r2SCAN+rVV10 gives NiIn₂Sb₃ (nickel indium antimonide) (space group P2, #3) a formation energy of -0.2 eV/atom.
DFT-HSE06 gives CsSrFe₃O₆ (cesium strontium iron oxide) (space group P2₁, #4) a computed band gap of 4.2 eV.
r2SCAN+U gives MnAlBO₅ (space group P4/nmm, #129) a formation energy of -2.3 eV/atom.
r2SCAN+rVV10 gives MoMn3AlAs4 (space group Pm) a formation energy of -0.3 eV/atom.
r2SCAN+U predicts that Ni₂InGaO₅ (nickel indium gallium oxide) (space group P6₃/mmc, #194) has a formation energy of -1.5 eV/atom.
DFT-r2SCAN gives InAl(BO₃)₂ (space group R32, #155) a density of 4.70 g/cm^3, a formation energy ΔEcp relative to the most competing phases of 23 meV per atom and a cohesive energy per atom of 6.15 eV/atom.
r2SCAN+rVV10 gives SbS₂ (space group C2/m, #12) (spin-unpolarized) a formation energy of -0.2 eV/atom.
r2SCAN+rVV10 predicts that IrO3F (space group Imma) has a density of 6.63 g/cm^3, a formation energy ΔEcp relative to the most competing phases of 147 meV per atom, a cohesive energy per atom of 4.16 eV/atom and a DOS(EF) of 0.26 per eV per atom.